Computed values

B-doped Si wafer (2×10¹⁷ at./cm³) with a 42 nm P-doped surface layer (6×10²⁰ at./cm³) after thermal processing at 1250 °C for 0.001 sec by r2SCAN solubility by mass action in a pair-diffusion simulation -> surface concentration of electrically active dopant 33.1 10¹⁹ cm⁻³
layer of silicon 20 nm thick, doped with 4×10²⁰ cm⁻³ phosphorus on a substrate with 1×10¹⁸ cm⁻³ indium and annealed at 1200 °C for 0.008 s by r2SCAN solubility by mass action in a pair-diffusion simulation -> surface concentration of electrically active dopant 27.6 10¹⁹ cm⁻³
P-doped Ge wafer (1×10¹⁷ at./cm³) with a 30 nm Ga-doped surface layer (4×10²⁰ at./cm³) after thermal processing at 550 °C for 600 sec by r2SCAN solubilities by mass action, with pair-diffusion equations -> surface concentration of electrically active dopant 37.9 10¹⁹ cm⁻³
100 nm of Ge with 4×10²⁰ cm⁻³ Ga on 1×10¹⁶ cm⁻³ Sb, after 0.069 s at 780 °C by VASP (r2SCAN) with the Fermi model -> surface concentration of electrically active dopant 39.8 10¹⁹ cm⁻³
20 nm of Si with 1×10²⁰ cm⁻³ As on 1×10¹⁸ cm⁻³ B, after 20 s at 1000 °C by r2SCAN solubility by mass action in a pair-diffusion simulation -> surface concentration of electrically active dopant 7.40 10¹⁹ cm⁻³
20 nm Si layer doped with 1×10²¹ cm⁻³ As on a substrate doped with 1×10¹⁷ cm⁻³ Ga after annealing at 1250 °C for 0.006 s by r2SCAN solubility by mass action in a pair-diffusion simulation -> surface concentration of electrically active dopant 19.3 10¹⁹ cm⁻³